compound & symmetry & functional & width of hyperbolic range [eV] & mean interband ε2 from 800 to 2500 nm \\
\hline
Sr₂PdIn₆ & P3̄m1 & DFT (r2SCAN) & 0.00 & 51 \\
HfNi₇P₂ & I4/mmm & DFT (r2SCAN) & 0.00 & 26 \\
TaNb2 & I4/mmm & DFT (r2SCAN) & 0.00 & 12 \\
InZrS₂ & R3̄m & r2SCAN+rVV10 & 0.81 & 14 \\
La₄Pd₂In₅ & P2/m & DFT (r2SCAN) & 0.00 & 39 \\
Hf2MoB2 & Immm & DFT (r2SCAN) & 0.00 & 39 \\
IrCuZn₂ & I4/mmm & DFT (r2SCAN) & 0.00 & 25 \\
Y₅CTe₅ & C2/m & r2SCAN+rVV10 & 0.09 & 0.80 \\
Bi3AuSe2 & P-3m1 & r2SCAN+rVV10 & 0.00 & 52 \\
ordered Hf₀.₅Zr₀.₅Cu & P4/mmm & DFT (r2SCAN) & 0.00 & 39 \\
ReCl₆ & R3̄ & r2SCAN+rVV10 & 0.00 & 2.4 \\
CuGaAl₂ & Cmcm & DFT (r2SCAN) & 0.00 & 60 \\
YB₂C₂ & P4/mbm & DFT (r2SCAN) & 0.13 & 7.2 \\
AuSb2 & P-3m1 & r2SCAN+rVV10 & 0.00 & 57 \\
Mg₂Ag₃Sn & P2/m & DFT (r2SCAN) & 0.00 & 58 \\
La₂AuAl₃ & P6₃/mmc & DFT (r2SCAN) & 0.00 & 46 \\
CaCu₂Ge₂ & P4/nmm & DFT (r2SCAN) & 0.00 & 27 \\
AgIn₅ & P4/mmm & DFT (r2SCAN) & 0.00 & 51 \\
LaRh₃Sb & Imma & DFT (r2SCAN) & 0.00 & 43 \\
YSc₂Ag & Immm & DFT (r2SCAN) & 0.00 & 32 \\
Ca₂Pd₄Ga₃Si & P4̄m2 & DFT (r2SCAN) & 0.00 & 44 \\
SrAu3Sb & Cmcm & r2SCAN+rVV10 & 0.00 & 46 \\
Ba3Zn4Al2 & C2/m & DFT (r2SCAN) & 0.00 & 34 \\
Pd₂Pt₈Al & Immm & DFT (r2SCAN) & 0.00 & 77 \\